First-principles data

A Zn atom (bonded to 4 O; 3.42 Å from the defect) at interstitial H (charge +1; as a hydroxyl; nearest metals Zn at 2.3 Å, In at 2.6 Å, Ga at 2.6 Å, Zn at 2.7 Å and In at 3.0 Å) in a-InGaZnO4 (cooling rate 270 K/ps) was studied in HSE06 on r2SCAN geometries (remark: such values missed their lab check; a learned potential made the glass), where its quadrupole coupling C_Q of ⁶⁷Zn equals -23.7 MHz.